First-principles data

r2SCAN+rVV10 run on clean (0001) facet of Ru, reaction Ta(NtBu)(NMe2)3 → C10H26N4Ta* + H* (by C-H scission; Ta(NtBu)(NMe2)3 = (tert-butylimido)tris(dimethylamido)tantalum), supercell area of 1.01 nm² (remark: crowded by its periodic images) finished: C–H separation at the saddle point for the bond that breaks = 1.50 Å, minimum possible magnitude of the transition state's imaginary frequency = 960 1/cm, ΔZPE‡ relative to the separated reactants = -0.17 eV
transition-state theory on rev-vdW-DF2//r2SCAN+rVV10 run on Si0.5Ge0.5(100) (2×1) reconstruction with one H on each atom of the dimers, etch step H2O2(g) → H2O (near the surface, with no covalent bond to it) + O (on its neighbour Si and the site's own Ge), with the surface's Si-Ge (the named bond) parted (the first reaction of H2O2 near the Ge-Si dimer bond of (*Ge)2(*SiH)GeH), cell area 1.22 nm² (remark: r2SCAN+rVV10 missed its lab check on barriers; another bond may react more easily; one random arrangement of the alloy) finished: lg(r/s⁻¹) per free surface site at 25 °C, starting from the gas at a pressure of 1 Torr = -3.2, lg(r/s⁻¹) per free surface site at 250 °C, starting from the gas at a pressure of 1 Torr = -0.8, lg(r/s⁻¹) per free surface site at 600 °C, starting from the gas at a pressure of 1 Torr = 0.7, base-10 logarithm of the forward rate constant in s⁻¹ at 25 °C, with the adsorbed state as the initial state = 3.4, base-10 logarithm of the forward rate constant in s⁻¹ at 250 °C, with the adsorbed state as the initial state = 7.0
PBE0-D3(BJ) run on the gas-phase reaction Rh(C2H4)2(acac) → Rh(C2H4)2 + acac, acac: acetylacetonate (remark: not checked against measurements) finished: ΔH_298K of reaction = 351.1 kJ/mol, reaction entropy change, ΔSr, at 298 K and 1 bar = 225 J/(mol K)
r2SCAN run on an O vacancy near the interface of SiO2 on GaN(1-100), 4.3 Å into the amorphous SiO2 from interface 2, at a site bonded to 2 Si (remark: one site in one model; shallow levels aren't counted) finished: equilibrium trap charge state with the Fermi level at Ev of GaN = 2 e, q(EF = E_CBM), GaN = 0.00 e